Calculated properties

When the recoil ejection of HfF2 from the surface of fluorinated monoclinic-HfO2(001) slab with 7.6 bridging F atoms/nm² (kick along the outward normal to the group HfF2 as a whole with ligands that it shared with its neighbours, which has 4 Hf-O and 2 F-Hf bonds to the surface and whose Hf lies 1.13 Å below the highest atom, 1.06 nm² cell at 0 K) is calculated with r2SCAN molecular dynamics (remark: not checked against measurements; may be off, as the trajectory didn't conserve energy well), the estimated outward kinetic energy E_k retained by HfF2O after ejection by a recoil of 15.49 eV is 0.01 eV.